{"formula": "the reaction Mo(CH3C(CH2)(CH3)N)((CH3)3CN)* → Mo((CH3)3CN)* + CH3C(CH2)(CH3)N* on Mo(321)", "xc": "harmonic transition-state theory on r²SCAN+rVV10//rev-vdW-DF2", "remark": "the same calculation in rev-vdW-DF2 missed its lab check on barriers", "log10 of the forward rate constant in s⁻¹ at 200 °C": -2.9, "log10 of the forward rate constant in s⁻¹ at 300 °C": -0.1, "log10 of the forward rate constant in s⁻¹ at 400 °C": 1.8, "lg(k_rev/s⁻¹) at 300 °C, site-normalised, unit coverages": 2.1}
{"formula": "reaction Ru(CH3C(O)CHC(CH2)O)(acac)(CO)2* → Ru(acac)(CO)2* + CH3C(O)CHC(CH2)O* on Ru(10-15)", "case": "acac: acetylacetonate", "xc": "harmonic transition-state theory on RPBE//rev-vdW-DF2", "remark": "the barrier may be far too high, as the path may not begin at the reactant's lowest pose", "log10 of the forward rate constant in s⁻¹ at 200 °C": 9.2, "log10 of the forward rate constant in s⁻¹ at 300 °C": 9.8, "log10 of the forward rate constant in s⁻¹ at 400 °C": 10.3, "lg(k_rev/s⁻¹) at 300 °C, site-normalised, unit coverages": -4.9}
{"formula": "reaction RhCp(CO)2* → Rh(CO)2* + (Cp)* on Rh(111) precovered with 12.7 H per nm²", "case": "1.57 nm² cell", "xc": "harmonic transition-state theory on RPBE//rev-vdW-DF2", "remark": "DFT didn't follow the whole path; may be too fast, as any rise to the separated fragments isn't counted", "log10 of the forward rate constant in s⁻¹ at 200 °C": 3.6, "log10 of the forward rate constant in s⁻¹ at 300 °C": 5.3, "log10 of the forward rate constant in s⁻¹ at 400 °C": 6.4, "log10 of the reactive sticking probability at 300 °C, assuming no blocking by the layer": -7.5}